clean W(110), reaction C2H3O2* → C2H3O* + O* at a full inhibitor layer of acetic acid (bound by AcOH → C2H3O2* + ½ H2; 7.4 per nm²), lateral cell area: 1.48 nm² | r²SCAN+rVV10 | Bader charge of the reacting W atom at the transition state 0.72 e | Bader charge of the reacting C atom at the transition state 0.62 e | Bader charge of the reacting O atom at the transition state -0.91 e